First-principles data

CuBaSeF in P4/nmm / HSE06 / calculated band gap: 2.61 eV; vs measured: band gap = 3.0 eV (298 K, bulk sample, undoped)
Sc₁₃N₁₅ in P4/mmm / r2SCAN / magnetic moment: 0.00 Bohr magnetons per atom
Mg4(CN2)N2 in Pnma / HSE06 / magnetic moment: 0.00 Bohr magnetons per atom
YLuCaO₄ in Pnma / r2SCAN / compression modulus: 143 GPa
Ni₄LaCaSi₄ in Cmmm / r2SCAN / V/N: 15.8 Å^3/atom
ZnTi₂Sb₃ in C2/m / r2SCAN / magnetic moment: 0.00 Bohr magnetons per atom
Hg₂Ag₅CuPd₈ in P4/mmm / r2SCAN / shear modulus: 38 GPa / elastic modulus: 106 GPa
perovskite LuLaO₃ / HSE06 / calculated band gap: 6.37 eV; vs measured: optical gap = 5.6 eV (perovskite)
Mg₄Th₂SrNa₂P₄N₂S in I4/mmm / r²SCAN+rVV10 / V/N: 20.7 Å^3/atom
Sr₇NaO₇F in P2₁3 / PBEsol / magnetic moment: 0.00 Bohr magnetons per atom
AgKCO₃ in Ibca / r2SCAN / magnetic moment: 0.00 Bohr magnetons per atom
Zr2Co2Ga3Al7 in Pmm2, (114) surface, no spin / r2SCAN / E_surf: 1.47 J m⁻²